| Crystal | System | Theory | Result |
|---|---|---|---|
| gaseous YHCl2 | - | PBE0-D3(BJ) | Y-H distance (centre to ligand) 1.965 Å; Y-Cl distance (centre to ligand) 2.438 Å; intrinsic atomic orbital charge on the central Y 1.30 e; Bader charge on the central Y 2.12 e |
| gaseous YHCl2⁺ | doublet, cation of: dichlorohydridoyttrium | ωB97X-D3(BJ) | Y-H distance 2.722 Å; Y-Cl distance (center to ligand) 2.340 Å; Cl-Y-Cl angle 115 degrees; Cl-Y-H angle 97 degrees |